Formula	Space group	Case	Functional	Remark	Result
WF5(ads) on Si-terminated WSi2(112), tetragonal phase	-	-	rev-vdW-DF2	this method missed its lab check on binding energies; some starts fell apart, so it may be short-lived	harmonic-oscillator adsorption free energy at 10 Pa, 200 °C -0.95 eV; harmonic-oscillator adsorption free energy at 10 Pa, 300 °C -0.65 eV; harmonic-oscillator adsorption free energy at 10 Pa, 400 °C -0.36 eV
reaction PH* → H* + P* on Ni/Si-terminated NiSi(010) (axes b < a < c)	-	-	rev-vdW-DF2	not checked against measurements	energy of reaction with all species adsorbed separately -0.47 eV
V_O in amorphous In-Ga-Zn-O (In:Ga:Zn = 1:3:2 at. ratio)	-	Fermi level at the conduction band minimum (CBM), statistics over 32 possible electron trap sites	HSE06 (relaxed in HSE06)	a learned potential made the glass; not checked against measurements	percentage of sites favoring the 0 charge state energetically 88 %; percentage of sites favoring the +2 charge state energetically 12 %
Ge + Sr system (two neutral atoms in free space)	-	lowest state found, V(r)/(Z_1Z_2e²/4πε_0r)	scalar-relativistic r2SCAN	not checked against measurements	screening function at an interatomic distance of 0.3 Å 0.134; screening function at an interatomic distance of 0.35 Å 0.106; screening function at an interatomic distance of 0.4 Å 0.0841; screening function at an interatomic distance of 0.45 Å 0.0674; screening function at an interatomic distance of 0.5 Å 0.0551; screening function at an interatomic distance of 0.6 Å 0.0370
CHOH(ads) on Mo5Si3(110) with Si termination	-	-	rev-vdW-DF2	this method missed its lab check	formation energy w.r.t. CH4(g) + H2O(g) + H2(g) 1.41 eV
Nb on Hf's site beside a vacancy of S in free-standing monolayer 1T-HfS2	-	-	r2SCAN+rVV10	depends on the cell's size; not checked against measurements	binding energy (isolated defects minus complex) for neutral defects 0.70 eV
the reactant complex of the gas-phase reaction HN(CH3)2 + Si(NH2)(OSiH3)3 → NH3 + Si(OSiH3)3(N(CH3)2)	-	singlet; second reactant: a molecular model of an amino group on oxide; surface modeled: silicon oxynitride	ωB97X-D3(BJ)	-	entropy relative to the separated reactants at 298 K and 1 bar -181.9 J/(mol K); Σq_Hirshfeld (atoms of reactant 1) 0.08 e
P4mm PbTiO3(001) ferroelectric capacitor with SrO-terminated SrRuO3(001) top and bottom electrodes in short circuit	-	17 cation planes thick, ending in TiO2, at -3% biaxial strain, cubic perovskite SrRuO3 strained to fit the film, abrupt single-domain model, at the interface that the polarization points away from	r2SCAN+rVV10	not checked against measurements	number of contacts from film O to electrode Sr, normalized by interface area 28.3 per nm²; shortest O(film)–Sr(electrode) distance 2.53 Å; average contact length d_avg from oxygen in the film to strontium in the electrode 2.53 Å; number of contacts from film Ti to electrode O, normalized by interface area 7.1 per nm²; shortest Ti(film)–O(electrode) distance 2.58 Å; average contact length d_avg from titanium in the film to oxygen in the electrode 2.58 Å
aqueous reaction of the HF2⁻ ion with B(OH)2-OSi(OH)3 (a model cluster for borosilicate glass) that breaks the B–O bond	-	3 additional explicit water molecules, 1 M etchant, associative pathway, not the lowest path found	DLPNO-CCSD(T)/CBS//B3LYP-D4 plus ωB97M-V/SMD solvation	this method missed its lab check	effective activation Gibbs energy at 25 °C (maximum rise above the lowest preceding minimum, reactants included) 46.2 kJ mol⁻¹
Σ29 (730)[001] symmetric tilt grain boundary in rock-salt TiN	-	-	r²SCAN	not checked against measurements	work of separation 2.17 J m-2
gaseous GeH(OH)⁻	-	doublet, anion of: hydrido(hydroxo)germanium	ωB97X-D3(BJ)	-	harmonic wavenumber of normal mode 1 of 6 in order of increasing frequency 275 1/cm; harmonic wavenumber of normal mode 2 of 6 in order of increasing frequency 535 1/cm; harmonic wavenumber of normal mode 3 of 6 in order of increasing frequency 679 1/cm; harmonic wavenumber of normal mode 4 of 6 in order of increasing frequency 882 1/cm; harmonic wavenumber of normal mode 5 of 6 in order of increasing frequency 1675 1/cm; harmonic wavenumber of normal mode 6 of 6 in order of increasing frequency 3913 1/cm
NMe3 adsorbed on bare cubic TaN(100), distorted	-	coverage 0.65 per nm², intact	r2SCAN+rVV10	the thin slab distorts; the surface is metastable, as it has a lower form	distortion energy of the surface on adsorption 0.16 eV; deformation energy of the adsorbate 0.06 eV; interaction energy (E_int) of the distorted fragments, adsorbate and surface -1.66 eV; non-local van der Waals contribution to the adsorption energy -0.47 eV
the reaction CH3N(C)CH2* → CH3NC* + CH2* on Ir(111)	-	-	r2SCAN+rVV10//rev-vdW-DF2	not checked against measurements	energy of reaction with all species adsorbed separately 0.16 eV
AlMe3 adsorbed on bare Si0.5Ge0.5(100), with buckled dimers (p(2×2))	-	coverage 0.82 per nm², reacted: split into AlC2H6 (on Ge and Si) and CH3 (on Si), 1 Al-C bond opened	r2SCAN+rVV10	one random arrangement of the alloy	Bader net charge of the original adsorbate -0.03 e; ΔE_vac on adsorption -0.76 eV
Ru(acac)3 adsorbed on bare Cu(111)	-	coverage 0.67 per nm², intact	r2SCAN+rVV10	-	Bader net charge on the adsorbed molecule or its fragments -0.50 e; adsorbate-induced work-function shift, Δφ -1.26 eV; absolute Hirshfeld spin moment of the adsorbate 0.00 Bohr magnetons
zinc-blende BP	-	Cl_P, defects of charge +2 at 1 × 10²⁰ cm⁻³, no scattering by free electrons or holes	r2SCAN + T-matrix and Boltzmann transport	this method missed its lab check on dopants that give free carriers	mode-averaged phonon-defect scattering rate at 1.5 THz with only the interatomic force constants (IFCs) perturbed 0.36 ns⁻¹; mode-averaged phonon-defect scattering rate at 2 THz with only the interatomic force constants (IFCs) perturbed 1.3 ns⁻¹; mode-averaged phonon-defect scattering rate at 3 THz with only the interatomic force constants (IFCs) perturbed 12 ns⁻¹; mode-averaged phonon-defect scattering rate at 4 THz with only the interatomic force constants (IFCs) perturbed 330 ns⁻¹; mode-averaged phonon-defect scattering rate at 6 THz with only the interatomic force constants (IFCs) perturbed 47 ns⁻¹; mode-averaged phonon-defect scattering rate at 8 THz with only the interatomic force constants (IFCs) perturbed 86 ns⁻¹
OH/H-terminated Si(100)-(2×1) (one of each per dimer, all OH on the same side of the dimer row)	-	aniline adsorbed, in-plane cell area 1.18 nm²	transition-state theory on optB88-vdW//r2SCAN+rVV10	not checked against measurements	Arrhenius Ea for molecular desorption at 250 °C 0.77 eV; log10 of the first-order rate constant for molecular desorption in s⁻¹ at 150 °C 8.7; log10 of the first-order rate constant for molecular desorption in s⁻¹ at 250 °C 10.4; log10 of the first-order rate constant for molecular desorption in s⁻¹ at 350 °C 11.6; log10 of the first-order rate constant for molecular desorption in s⁻¹ at 450 °C 12.4
(0001) surface of β-Si3N4 bearing 6.0 Si-H bonds and 6.0 NH groups per square nanometer	-	reaction N-H* + HfCl4 → N-HfCl3* + HCl, in-plane cell area 1.50 nm²	r2SCAN+rVV10	not checked against measurements; the gaseous product is hardly bound there	ΔE_rxn (separated reactants → adsorbed products) 0.78 eV
(B, La)-codoped w-AlN with B on 12.5% and La on 12.5% of cation sites	-	stress-free, Al36B6La6N48 SQS supercell, one configuration	r2SCAN+rVV10	-	static dielectric constant perpendicular to c at fixed strain 12.54; εzz (static, z ∥ c) at constant strain 13.73
Cl substituting for Al at the coincidence interface of RuAl(110) with Ti-terminated TiN(111)	-	one solute atom per 1.64 nm², matched at 13:21 surface cells, rotated by 11.3°, TiN strained by 1.7% and -1.2%	r²SCAN	not checked against measurements; an idealized interface, with no sites tried inside the TiN; a lower, rearranged form isn't counted; the conductor would break within itself first	E_seg^surf for solute left on TiN after separation (reference: substitutional site in bulk RuAl, negative if bound) -5.07 eV
(2×2)-O_hcp/Ru(0001) at θ_O = 0.25	-	surface Ru atom (bonded to O and 9 Ru, and to C and Co of the adsorbate; 1.1 Å below the adsorbate-free surface's top heavy atom; one of 2 alike) beside intact adsorbed CoCp(CO)2, coverage 0.99 × 10¹⁴ cm⁻²	RPBE ΔSCF on r2SCAN+rVV10 geometries	its lab check passed, but had no case like this	binding energy of the Ru 3d5/2 photoemission line (zero at the Fermi level, calibrated using one measured line) 280.15 eV; XPS chemical shift of Ru 3d5/2 from the substrate component 0.16 eV
gas-phase dissociative electron attachment e⁻ + InMe(CF3) → In(CF3)⁻ + CH3	-	-	CCSD(T)//ωB97X-D3(BJ)	not checked against measurements	0 K thermochemical threshold energy 0.10 eV
PH2(tBu) adsorbed on α-cristobalite SiO2(101) with 4.9 single silanols per nm²	-	non-dissociative adsorption, θ = 0.61 nm⁻²	r2SCAN+rVV10	-	shortest nonbonded distance from P of the adsorbed species to H of the substrate surface 2.23 Å; maximum adsorption-induced P–C bond length change -0.016 Å
ZnGaInO4	P2/m	Li hopping between interstitial positions, with its cations ordered, path: the lowest for long-range travel along one line, charge +1	HSE	a rival form or path lies close; not checked against measurements	minimum eigenvalue of ΔPij = Pij(saddle) − ⟨Pij(ground state)⟩, averaged over orientations, P being the elastic dipole tensor (positive for expansion) -1.6 eV; ΔP2 (ΔP1 ≤ ΔP2 ≤ ΔP3), principal values of the saddle-point elastic dipole minus the orientation-averaged ground-state dipole, positive = expansive 3.9 eV; largest eigenvalue of ΔPij = Pij(saddle) − ⟨Pij(ground state)⟩ averaged over orientations (positive for lattice expansion) 5.6 eV